1. wurtzite ZnO in P63mc, Sc on Zn's site, charge +1: r2SCAN meta-GGA smallest eigenvalue of the on-site force-constant matrix of Sc 18.0 eV/Å², intermediate principal value of the onsite force-constant tensor Φii of the scandium atom 21.4 eV/Å², maximum principal value of the onsite force-constant tensor Φii of the scandium atom 21.4 eV/Å²
2. ZnInGaO₄ (zinc indium gallium oxide) in R3m, Sc at the In position, ordered structure, neutral charge state: HSE06 hybrid DFT smallest eigenvalue of the on-site force-constant matrix of Sc 8.7 eV/Å², intermediate principal value of the onsite force-constant tensor Φii of the scandium atom 15.8 eV/Å², maximum principal value of the onsite force-constant tensor Φii of the scandium atom 15.8 eV/Å²
3. β-SiC, Sc at the Si position, defect charge of -1: HSE06 hybrid DFT (remark: from a small supercell, whose images affect the defect strongly) on-site IFC of Sc (isotropic) 21.3 eV/Å²